Calculated properties

According to DFT-LDA, Zn/Ti co-substituted wurtzite AlN with cation-site fractions of 8.33% Zn and 8.33% Ti (no applied stress, one SQS realization with cell contents Al40Zn4Ti4N48) has a √(C_33^D/ρ) of 9.82 km s⁻¹.
At the r2SCAN meta-GGA level, Be/Hf co-substituted wurtzite GaN with cation-site fractions of 25% Be and 25% Hf (no applied stress, one SQS realization with cell contents Ga24Be12Hf12N48) (remark: not checked against measurements) shows a √(C_33^D/ρ) of 6.23 km s⁻¹.
At the r2SCAN+rVV10 level, Ca/Zr co-substituted wurtzite AlN with cation-site fractions of 8.33% Ca and 8.33% Zr (no applied stress, one SQS realization with cell contents Al40Ca4Zr4N48) shows a √(C_33^D/ρ) of 9.53 km s⁻¹.
At the HSE06 hybrid DFT level, wurtzite AlN with B on 12.5% of the cation sites (stress-free, one quasi-random Al42B6N48 cell) shows a √(C_33^D/ρ) of 11.33 km s⁻¹.
At the r2SCAN meta-GGA level, wurtzite AlN with Mg on 16.7% of the cation sites and Sn on 16.7% of the cation sites (stress-free, one quasi-random Al32Mg8Sn8N48 cell) shows a √(C_33^D/ρ) of 9.08 km s⁻¹.
At the r2SCAN+rVV10 level, wurtzite AlN with 16.7% In on the cation sublattice ((0001) film, biaxial strain ε = +3%, one quasi-random cation arrangement in an Al40In8N48 cell) (remark: not checked against measurements) shows a √(C_33^D/ρ) of 9.02 km s⁻¹.
According to r2SCAN+rVV10, Mg/Zr co-substituted wurtzite GaN with cation-site fractions of 25% Mg and 25% Zr (no applied stress, one SQS realization with cell contents Ga24Mg12Zr12N48) (remark: not checked against measurements) has a √(C_33^D/ρ) of 6.64 km s⁻¹.
According to DFT-LDA, wurtzite Al0.75Sc0.25N with Y on 8.33% of the cation sites ((0001) film at +3% biaxial strain, one quasi-random Al32Sc12Y4N48 cell) (remark: not checked against measurements) has a √(C_33^D/ρ) of 8.03 km s⁻¹.
At the r2SCAN meta-GGA level, wurtzite Ga0.75Sc0.25N with 12.5% Y on the cation sublattice (no applied stress, one SQS realization with cell contents Ga30Sc12Y6N48) (remark: not checked against measurements) shows a √(C_33^D/ρ) of 6.71 km s⁻¹.
At the r2SCAN+rVV10 level, wurtzite Al0.67Sc0.33N with 8.33% Y on the cation sublattice ((0001) film, biaxial strain ε = +2%, one quasi-random cation arrangement in an Al28Sc16Y4N48 cell) (remark: not checked against measurements) shows a √(C_33^D/ρ) of 8.08 km s⁻¹.
According to r2SCAN meta-GGA, wurtzite Al0.75Sc0.25N with 8.33% Ga on the cation sublattice ((0001) film, biaxial strain ε = +2%, one quasi-random cation arrangement in an Al32Sc12Ga4N48 cell) (remark: not checked against measurements) has a √(C_33^D/ρ) of 8.75 km s⁻¹.
At the r2SCAN+rVV10 level, Zn/Si co-substituted wurtzite AlN with cation-site fractions of 8.33% Zn and 8.33% Si ((0001) film, biaxial strain ε = +3%, one quasi-random cation arrangement in an Al40Zn4Si4N48 cell) (remark: not checked against measurements) shows a √(C_33^D/ρ) of 10.00 km s⁻¹.
According to r2SCAN+rVV10, wurtzite Al0.67Sc0.33N with 2.08% of the anions replaced by P (no applied stress, one SQS realization with cell contents Al32Sc16PN47) has a √(C_33^D/ρ) of 8.85 km s⁻¹.
At the r2SCAN meta-GGA level, wurtzite AlN with 50% In on the cation sublattice (no applied stress, one SQS realization with cell contents Al24In24N48) shows a √(C_33^D/ρ) of 7.56 km s⁻¹.
At the r2SCAN+rVV10 level, wurtzite AlN with Li on 2.08% of the cation sites and Hf on 4.17% of the cation sites (stress-free, one quasi-random Al45Hf2LiN48 cell) shows a √(C_33^D/ρ) of 10.07 km s⁻¹.
According to DFT-LDA, wurtzite GaN with Li on 12.5% of the cation sites and Hf on 25% of the cation sites (stress-free, one quasi-random Ga30Hf12Li6N48 cell) (remark: not checked against measurements) has a √(C_33^D/ρ) of 5.52 km s⁻¹.
According to r2SCAN+rVV10, wurtzite AlN with 33.3% Gd on the cation sublattice ((0001) film, biaxial strain ε = -2%, one quasi-random cation arrangement in an Al32Gd16N48 cell) (remark: not checked against measurements) has a √(C_33^D/ρ) of 7.09 km s⁻¹.
At the r2SCAN meta-GGA level, AlN (wurtzite, overall cation-site occupancy: Mg 12.5%, Zr 12.5%, dopants in full columns along c) (Al36Mg6Zr6N48 cell at its equilibrium lattice parameters) shows a √(C_33^D/ρ) of 9.49 km s⁻¹.
According to r2SCAN meta-GGA, wurtzite AlN with Lu on 33.3% of the cation sites ((0001) film at -3% biaxial strain, one quasi-random Al32Lu16N48 cell) (remark: not checked against measurements) has a √(C_33^D/ρ) of 6.98 km s⁻¹.
According to r2SCAN meta-GGA, wz-AlN with La on 16.7% of all cation sites, added plane by plane to adjacent (0001) layers (Al40La8N48 cell at its equilibrium lattice parameters) has a √(C_33^D/ρ) of 8.38 km s⁻¹.
At the GGA-PBEsol level, wurtzite Al0.67Sc0.33N with Ga on 8.33% of the cation sites ((0001) film at -3% biaxial strain, one quasi-random Al28Sc16Ga4N48 cell) (remark: not checked against measurements) shows a √(C_33^D/ρ) of 8.91 km s⁻¹.
At the r2SCAN+rVV10 level, wurtzite GaN with Yb on 25% of the cation sites (stress-free, one quasi-random Ga36Yb12N48 cell) (remark: not checked against measurements) shows a √(C_33^D/ρ) of 6.18 km s⁻¹.
According to r2SCAN meta-GGA, wurtzite GaN with 33.3% Sc on the cation sublattice ((0001) film, biaxial strain ε = -2%, one quasi-random cation arrangement in a Ga32Sc16N48 cell) (remark: not checked against measurements) has a √(C_33^D/ρ) of 7.52 km s⁻¹.
According to GGA-PBEsol, wurtzite AlN with Ca on 12.5% of the cation sites and compensating vacancies on 4.17% of the N sites (stress-free, one quasi-random Al42Ca6N46 cell) has a √(C_33^D/ρ) of 9.49 km s⁻¹.
According to GGA-PBEsol, Zr-doped wurtzite AlN with Zr on 12.5% of cation sites and charge-compensating vacancies on 4.17% of cation sites (no applied stress, one SQS realization with cell contents Al40Zr6N48) has a √(C_33^D/ρ) of 8.95 km s⁻¹.
According to GGA-PBEsol, wurtzite AlN with Mg on 8.33% of the cation sites and Hf on 8.33% of the cation sites ((0001) film at +1% biaxial strain, one quasi-random Al40Mg4Hf4N48 cell) (remark: not checked against measurements) has a √(C_33^D/ρ) of 8.64 km s⁻¹.
According to r2SCAN meta-GGA, wurtzite GaN with 25% La on the cation sublattice (no applied stress, one SQS realization with cell contents Ga36La12N48) (remark: not checked against measurements) has a √(C_33^D/ρ) of 6.34 km s⁻¹.
At the DFT-LDA level, wurtzite GaN with 16.7% Gd on the cation sublattice (no applied stress, one SQS realization with cell contents Ga40Gd8N48) (remark: not checked against measurements) shows a √(C_33^D/ρ) of 6.68 km s⁻¹.
According to DFT-LDA, wurtzite AlN with B on 8.33% of the cation sites, with the dopants filling adjacent basal planes in turn (stress-free, Al44B4N48 cell) has a √(C_33^D/ρ) of 11.16 km s⁻¹.
At the r2SCAN meta-GGA level, Zn/Ta co-substituted wurtzite AlN with cation-site fractions of 33.3% Zn and 16.7% Ta (no applied stress, one SQS realization with cell contents Al24Zn16Ta8N48) (remark: linear only in small strains) shows a √(C_33^D/ρ) of 6.58 km s⁻¹.
At the r2SCAN+rVV10 level, Mg/W co-substituted wurtzite AlN with cation-site fractions of 25% Mg and 8.33% W (no applied stress, one SQS realization with cell contents Al32Mg12W4N48) shows a √(C_33^D/ρ) of 8.42 km s⁻¹.
At the r2SCAN meta-GGA level, Mg/Hf co-substituted wurtzite AlN with cation-site fractions of 16.7% Mg and 16.7% Hf ((0001) film, biaxial strain ε = +3%, one quasi-random cation arrangement in an Al32Mg8Hf8N48 cell) (remark: not checked against measurements) shows a √(C_33^D/ρ) of 7.27 km s⁻¹.